amorphous InGaZnO₄, O atom (bonded to 1 In, 2 Ga and 1 Zn; 2.98 Å from the defect) at interstitial H (charge -1; as H on metal; nearest metals Ga at 1.8 Å, In at 2.0 Å, Ga at 2.9 Å, In at 2.9 Å and In at 3.0 Å) by HSE06 on r²SCAN geometries (remark: such values missed their lab check; a learned potential made the glass; usually not the lowest form at this charge) → ¹⁷O NMR quadrupolar coupling parameter C_Q 3.53 MHz